Calculated properties

With r2SCAN, we obtain for an O atom (bonded to 1 In, 2 Ga and 1 Zn; to 1 In and 2 Ga without the defect; 3.91 Å from the defect) at an O vacancy holding one H (charge -1; as H on metal; the missing O was bonded to 1 In and 3 Zn; nearest metals In at 1.6 Å, In at 1.8 Å, Zn at 2.0 Å, Zn at 3.6 Å and In at 3.9 Å) in amorphous InGaZnO4 (cooled at 270 K/ps) (remark: not checked against measurements; a learned potential made the glass; metals trap two of the electrons, and in HSE06 such forms are almost never as stable as charge +1; includes a lasting rearrangement of the glass; without the cell's charged background, about 0.2 eV higher per unit of positive charge; with the core hole its sign may differ) an initial-state O 1s core-level binding energy shift relative to the O average in the defect-free film of 0.30 eV and an O 1s binding energy shift in the initial-state approximation, relative to the same atom without the defect of -0.03 eV.